formula	symmetry	system	theory	remark	result
PbO₂	Pnma	-	HSE	doubtful: the average over energy may be far from the value at the Fermi level itself, and can even change the other way	density of states within about 0.4 eV of the Fermi level 0.108 states/eV per atom
Ag₂TeSe₄	Pbam	substitutional Nb impurity at the Te site, substitution level 1/4	r²SCAN	-	lattice constant a 6.117 Å; lattice constant b 14.37 Å; lattice constant c 3.903 Å; mean distance from the doped site to its 6 nearest neighbours 2.594 Å; change in volume per atom -2.434 %